Computed values

- BaTaNO2 in P4mm: LDA E_f -2.90 eV atom⁻¹
- ZrP2O6F2 in No. 164: LDA E_f -2.96 eV atom⁻¹